body-centered cubic W: calculated and measured properties

Longitudinal speed of sound. Calculations give 4.95 km/s with BLYP, 5.133 km/s with GFN1-xTB (tight binding), 4.846 km/s with SevenNet-l3i5 (machine-learned potential), 5.249 km/s with DFT-PBEsol, 5.161 km/s with DFT-PBE, 5.389 km/s with hybrid DFT (HSE06), 5.26 km/s with PBE+D3, 5.307 km/s with TPSS, 4.266 km/s with SevenNet-0 (machine-learned potential), 5.287 km/s with DFT (r2SCAN), 5.283 km/s with DFT (LDA), 5.2 km/s with rVV10, 5.094 km/s with vdW-DF3-opt2 and 5.193 km/s with EAM (force field). Experiment gives 5410 m/s, or 5.41 km/s.

Debye temperature. Calculations give 362.1 K with PW91, 389 K with revPBE+D3, 379.3 K with DFT (LDA), 173 K with SevenNet-0 (machine-learned potential), 370.6 K with optB86b-vdW, 393.9 K with hybrid DFT (HSE06), 363 K with optB88-vdW, 379.7 K with SG4, 368.8 K with DFT-PBE, 290.8 K with SevenNet-l3i5 (machine-learned potential), 377.3 K with DFT-PBEsol, 411 K with PBE0, 419 K with r2SCAN0 and 380.4 K with DFT (r2SCAN). Experiment gives 310 K (3-layer polytype, calorimetric, fitted where Cm = half of 3R), 384 K (bcc, 0 K, from elastic constants), 405 K (calorimetric, low-temperature limit) and 400 K (calorimetric, low-temperature limit).

Electron-phonon coupling. Calculations give 0.21 with Eliashberg theory (on r2SCAN's linear response, with PBEsol's spin-orbit correction), 0.24 with PBEsol + SOC, 0.257 with DFT (r2SCAN) and 0.299 with DFT-PBEsol. Measurements give 0.28 (by McMillan's formula), 0.29 (empirical value) and 0.25 (bcc).

Band gap. Calculations give 0.00 eV with SG4, 0.00 eV with MN15-L, 0.00 eV with PW91, 0.00 eV with hybrid DFT (HSE06), 0.00 eV with DFT-PBE, 0.00 eV with LDA (VWN)+SOC, 0.00 eV with PBEsol+SOC, 0.00 eV with SCAN+rVV10, 0.00 eV with LDA (VWN), 0.00 eV with DFT (r2SCAN), 0.00 eV with DFT (LDA), 0.00 eV with OFR2, 0.00 eV with WC+SOC and 0.00 eV with SCAN. In the lab it is 0 eV (a metal, no gap).

Density. Calculations give 18.92 g/cm³ with DFT-PBE, 19.33 g/cm³ with r2SCAN+rVV10, 19.44 g/cm³ with DFT-PBEsol, 19.19 g/cm³ with DFT (r2SCAN) and 19.69 g/cm³ with DFT (LDA). In the lab it is 19.27 g/cm³ (bcc), 19.3 g/cm³ (cubic) and 19.25 g/cm³ (near STP).

Young's modulus. Calculations give 407 GPa with OFR2, 319.9 GPa with PET-MAD-S 1.6 (machine-learned potential), 412.6 GPa with DFT (r2SCAN), 405.9 GPa with EAM (force field), 384.1 GPa with DFT-PBE, 492 GPa with HSE06+D3, 494 GPa with r2SCAN0, 438.8 GPa with hybrid DFT (HSE06), 361.8 GPa with GFN1-xTB (tight binding), 394 GPa with BEEF-vdW, 406.5 GPa with DFT-PBEsol, 366.2 GPa with PET-OMat-S (machine-learned potential), 474 GPa with PBE0 and 419 GPa with MS2. In the lab it is 390 GPa, 407 GPa (bcc, 293 K), 400 GPa (bcc) and 411 GPa (bcc).

Lattice constant a. Calculations give 3.157 Å with r2SCAN0, 3.241 Å with vdW-DF2, 3.22 Å with BLYP, 3.148 Å with MS2, 3.163 Å with hybrid DFT (HSE06), 3.169 Å with DFT (r2SCAN), 3.155 Å with DFT-PBEsol, 3.147 Å with AM05, 3.136 Å with DFT (LDA), 3.165 Å with r2SCANh, 3.155 Å with OFR2, 3.149 Å with revPBE+D3, 3.165 Å with PBE0 and 3.184 Å with DFT-PBE. Experiment gives 3.16 Å (powder, Debye-Scherrer X-ray diffraction), 3.165 Å (bcc, 298 K, average of several determinations, X-ray diffraction), 3.17 Å (bcc) and 3.165 Å (cubic, 293 K, asymmetric X-ray film method).

Shear modulus. Calculations give 161 GPa with PBE+D3, 160.1 GPa with DFT (r2SCAN), 125.8 GPa with PET-MAD-S 1.6 (machine-learned potential), 187 GPa with PBE0, 141.7 GPa with PET-OMat-S (machine-learned potential), 186 GPa with HSEsol, 168 GPa with revPBE+D3, 153 GPa with BEEF-vdW, 157.2 GPa with DFT-PBEsol, 157 GPa with B3LYP, 148.9 GPa with DFT-PBE, 171.5 GPa with hybrid DFT (HSE06), 90.49 GPa with SevenNet-l3i5 (machine-learned potential) and 151 GPa with rVV10. In the lab it is 160.6 GPa (bcc).

Lattice thermal conductivity at 300 K. Calculations give 190 W/(m K) with DFT (r2SCAN). In the lab it is 174 W/(m K) (thermal conductivity, bcc, 298 K), 167 W/(m K) (thermal conductivity, bcc, 273 to 373 K), 163 W/(m K) (thermal conductivity, 293 K) and 1.7 W/(cm K), or 170 W/(m K) (thermal conductivity, bcc, 298 K).

Bulk modulus. Calculations give 325.6 GPa with DFT-PBEsol, 294.7 GPa with PET-OMAD-S (machine-learned potential), 337 GPa with PBE0, 326 GPa with r2SCAN+D4, 334 GPa with r2SCANh, 305.2 GPa with DFT-PBE, 294.9 GPa with RPBE, 283.8 GPa with GFN1-xTB (tight binding), 339.1 GPa with DFT (LDA), 300 GPa with rVV10, 321.7 GPa with DFT (r2SCAN), 326 GPa with vdW-DF-cx, 321.6 GPa with SevenNet-l3i5 (machine-learned potential) and 333 GPa with MS2. In the lab it is 299 GPa (single crystal, from elastic constants) and 311 GPa (bcc).